According to r2SCAN+U, MoO₅P (Cc) (remark: without LO-TO splitting) has a highest optical phonon frequency at Γ of 1144 1/cm.